Cl substituting for Si at the tetragonal MoSi₂(110)/N-terminated WC-type TaN(0001) coincidence interface, substituting on the most open Si site, one solute atom per 0.71 nm², matched at 4:9 surface cells, rotated by 0.1°, TaN strained by 2.8% and 2.5% by r²SCAN (remark: not checked against measurements; an idealized interface, with no sites tried inside the TaN) -> energy change on moving the solute from a substitutional site in bulk MoSi₂ to the segregation site -2.92 eV
Al_Mo at the coincidence interface of tetragonal MoSi₂(110) with elemental Ti(0001), areal solute density 1/0.71 nm⁻², commensurate 4:9 surface cells, θ = 0.1°, ε(Ti) = 2.8%, 2.5% by RPBE (remark: not checked against measurements; an idealized interface, with no sites tried inside the Ti) -> ΔE_seg for the lowest-energy segregation site, bulk MoSi₂ substitutional reference (negative = attractive) -2.26 eV
Al substituting for Si at the (211) twin boundary in C11b MoSi₂, solute on the Si site 3.4 Å away from the interface plane, boundary area of 0.85 nm² per solute atom by r²SCAN (remark: not checked against measurements) -> energy change on moving the solute from a substitutional site in bulk MoSi₂ to the segregation site 0.08 eV
S substituting for Si at the coincidence interface of tetragonal MoSi₂(110) with Si-terminated 3C-SiC(111), solute at the most compressed of the Si sites, 0.71 nm² of interface per solute, matching 4:9 surface unit cells, rotated 0.1°, SiC at -2% and -2.3% strain by r²SCAN (remark: not checked against measurements; an idealized interface, with no sites tried inside the SiC) -> energy change on moving the solute from a substitutional site in bulk MoSi₂ to the segregation site -0.90 eV